Computed values

compound & space group & method & result \\
\hline
AlMo2 & I4/mcm & DFT-r2SCAN & resistivity from phonons at 300 K (in the basal plane) 93.93 μΩ cm; resistivity from phonons at 300 K (along c) 35.43 μΩ cm; electron-phonon coupling constant λ 0.754; electrons' mean free path at 300 K 2.159 nm \\
NbLi3Te4 & P-43m & DFT-PBEsol & formation energy -0.60 eV per atom \\
CaSr5O6 & C2/m & DFT-PBEsol & static dielectric constant 20.7 \\
AlNiRh2 & P4/mmm & DFT-r2SCAN & lattice constant a 4.095 Å; lattice constant c 3.022 Å; density 9.549 g/cm³; mean distance to the nearest neighbour 2.545 Å \\